Simulation summary

trigonal C1 Si7 (#156) | TPSS | average DOS within approximately ±0.4 eV of the Fermi level 0.081 states/eV per atom
orthorhombic Ge3 Ni2 Pd4 (#38) | PBEsol (remark: doubtful: the k-mesh, or the interpolation on it, may be too coarse) | average DOS within approximately ±0.4 eV of the Fermi level 0.303 states/eV per atom
trigonal Ga2 P1 Sb1 (#156) | r2SCAN | average DOS within approximately ±0.4 eV of the Fermi level 0.043 states/eV per atom
Ti2InN (P63/mmc) | PBEsol | average DOS within approximately ±0.4 eV of the Fermi level 0.512 states/eV per atom
rock salt titanium nitride, P_{N}, 1 in every 16 substituted | AM05 | average DOS within approximately ±0.4 eV of the Fermi level 0.425 states/eV per atom
MnFe3 (Cmmm) | PBE | average DOS within approximately ±0.4 eV of the Fermi level 1.105 states/eV per atom | spin polarization near the Fermi level 41.39 % | maximum local spin moment 2.297 Bohr magnetons
HfNbTe4 (P2/m) | LDA | average DOS within approximately ±0.4 eV of the Fermi level 0.562 states/eV per atom
half-Heusler MgAuSn (#216), neutral V_{Mg}, supercell of 24 atoms | PBEsol (remark: doubtful) | average DOS within approximately ±0.4 eV of the Fermi level 0.375 states/eV per atom
orthorhombic In3 Sb1 (#25) | LDA | average DOS within approximately ±0.4 eV of the Fermi level 0.428 states/eV per atom
tetragonal Hf1 N2 Ti1 (#123), vanadium substitutional on hafnium, 1 in every 8 substituted | vdW-DF-cx | average DOS within approximately ±0.4 eV of the Fermi level 0.387 states/eV per atom
orthorhombic Si4 Ti3 W1 (#25), Mn_{Ti} (site 1 of 3), 1 in every 12 substituted | r2SCAN | average DOS within approximately ±0.4 eV of the Fermi level 0.516 states/eV per atom
rhombohedral C1 Ge1 Si2 (#160), neutral Ge_{Si} (next to 4 C), supercell of 32 atoms | GFN1-xTB (tight binding) | average DOS within approximately ±0.4 eV of the Fermi level 0.126 states/eV per atom
rhombohedral Al8 C3 N4 (#166), neutral V_{N} (site 2 of 2), supercell of 45 atoms | PBE | average DOS within approximately ±0.4 eV of the Fermi level 0.059 states/eV per atom
trigonal Ge1 Pd6 Si2 (#143), neutral V_{Pd} (4-fold site), supercell of 27 atoms | r2SCAN | average DOS within approximately ±0.4 eV of the Fermi level 0.220 states/eV per atom
monoclinic Ge4 Si4 Ta3 W1 (#8) | LAK | average DOS within approximately ±0.4 eV of the Fermi level 0.225 states/eV per atom
Hf3Zr2N5 (C2/m), Sn substituting for Hf (site 2 of 2), 1 in 9 | r2SCAN | average DOS within approximately ±0.4 eV of the Fermi level 0.282 states/eV per atom
orthorhombic palladium monogermanide, neutral V_{Pd}, supercell of 32 atoms | r2SCAN | average DOS within approximately ±0.4 eV of the Fermi level 0.272 states/eV per atom
cubic RhTe2 (rhodium ditelluride) (#205), I_{Te}, 1 in every 16 substituted | AM05 | average DOS within approximately ±0.4 eV of the Fermi level 0.616 states/eV per atom
rhombohedral Ge2 Pb1 Si1 (#160) | PBE | average DOS within approximately ±0.4 eV of the Fermi level 0.157 states/eV per atom
rock-salt VC (Fm-3m) | PBEsol | average DOS within approximately ±0.4 eV of the Fermi level 0.538 states/eV per atom
monoclinic Al1 Mo2 N6 W3 (#8), neutral V_{Mo} (site 2 of 2), supercell of 36 atoms | PBE | average DOS within approximately ±0.4 eV of the Fermi level 0.347 states/eV per atom
Nb1 Pt1 S4 Se2 Sn1, 2D sheet | LDA (remark: doubtful) | average DOS within approximately ±0.4 eV of the Fermi level 0.386 states/eV per atom
rhombohedral C4 Mo1 Zr3 (#166), neutral V_{C} (next to 6 Zr), supercell of 32 atoms | LDA | average DOS within approximately ±0.4 eV of the Fermi level 0.289 states/eV per atom
ZrTaC2 (R-3m), neutral C vacancy, 28-atom cell | PBE | average DOS within approximately ±0.4 eV of the Fermi level 0.259 states/eV per atom